DFT results

Within MS1, palladium ditelluride (P-3m1) is found to have a D(E) averaged from about 0.4 eV below to about 0.4 eV above EF of 0.467 states/eV per atom. Pd-site Pt in Cs2PdS2 (Cmc21) (16.7% Pt doping) was studied in TM, where its computed largest eigenvalue gap in the neighborhood of the Fermi level equals 1.139 eV and its computed gap between the highest occupied and lowest unoccupied levels equals 1.139 eV. Within r2SCAN, neutral antisite Ru on the Ti sublattice (site 3 of 3) in NbRu6Ta2Ti3 (P4mm) (24-site supercell, all Δμ = 0 relative to the elemental phases) is found to have a defect formation enthalpy ΔHf of 2.5 eV. Within PBEsol, Ti3SnO8 (P2) is found to have a cell volume per atom of 11 Å³ per atom. A (100) slab of AlAsGaN (Pmn21) (t_film = 13.9 Å) was studied in LDA, where its computed minimum direct energy gap equals 0.842 eV. NbTaW2 (Immm) was studied in PBEsol, where its bulk modulus K equals 256 GPa. Within HSEsol, Ga2AlInP3As (Cm) is found to have an alloy formation enthalpy from the Cmm2 parent compounds Ga2Al2P3As and Ga2In2P3As of 5.116 meV per atom. Within HSE06, Ti-site Si in Cr2Ti (Fd-3m) (1 out of 8) is found to have an energy of substitution of 0.0 eV.